tetragonal Mn2Fe2Co10NiPd (I4/mmm); GGA-PBEsol; formation energy 0.06 eV per atom
monoclinic BaSrAl8 (C2/m); GGA-PBE; formation energy -0.24 eV per atom
rhombohedral CuScAsCl (R3m), 2D form, 1L; PBE+D3(BJ); formation energy -0.60 eV per atom
monoclinic Sb4S3Te3 (Cm); PBE+D3(BJ); formation energy -0.21 eV per atom
Hf3Ti2N5 (Immm); GGA-PBE; formation energy -1.71 eV per atom
monoclinic AgSbBr4 (P2/m), 2D form, 1L; PBE+D3(BJ); formation energy -0.62 eV per atom
trigonal GaBNSb (P3m1); MS2 (remark: doubtful: it includes the strain energy of another functional's geometry); formation energy 0.10 eV per atom
monoclinic Hf3SnS5Se2Te (Cm); GGA-PBE; formation energy -1.09 eV per atom
trigonal TiV3Al2C2 (P3m1); GGA-PBEsol; formation energy -0.63 eV per atom
trigonal ScInAl2N4 (P3m1); r²SCAN+D3(BJ); formation energy -1.25 eV per atom
rhombohedral InGaO3 (R3c); GGA-PBEsol; formation energy -1.75 eV per atom
TiSn2Se6 (C2/m), sheet, 1 layer; SevenNet-l3i5 (machine-learned potential) (remark: doubtful: it includes the strain energy of another functional's geometry); formation energy -0.60 eV per atom
Cd2Sn3O8 (C2/m); GGA-PBEsol (remark: doubtful: it includes the strain energy of another functional's geometry); formation energy -1.53 eV per atom
monoclinic TaNb2MoAs8 (Cm); GGA-PBE (remark: doubtful: it includes the strain energy of another functional's geometry); formation energy -0.43 eV per atom
cubic Na3LiBr4 (P-43m); GGA-PBE; formation energy -1.60 eV per atom
Ta3Te2S4, sheet; GGA-PBEsol; formation energy -0.82 eV per atom
monoclinic Fe4Ni (C2/m); DFT-LDA (remark: doubtful: it includes the strain energy of another functional's geometry); formation energy 0.04 eV per atom
tetragonal W5Ge2Si8 (I4mm); PW91 (remark: doubtful: it includes the strain energy of another functional's geometry); formation energy -0.18 eV per atom
trigonal Ta2Se3S (P3m1); rev-vdW-DF2; formation energy -0.91 eV per atom
monoclinic Pb3Sn2Se4S (Cm); r²SCAN; formation energy -0.56 eV per atom
In5GaTe4Se2, 2D form; SCAN (remark: doubtful: it includes the strain energy of another functional's geometry); formation energy -0.45 eV per atom
tetragonal SnSiGe2 (I-42d); GGA-PBE; formation energy 0.04 eV per atom
tetragonal K2WBr5Cl (I4mm); PET-OMat-S (machine-learned potential); formation energy -1.24 eV per atom
monoclinic Hg3Sb2S2Cl8 (C2/m); SCAN (remark: doubtful: it includes the strain energy of another functional's geometry); formation energy -0.76 eV per atom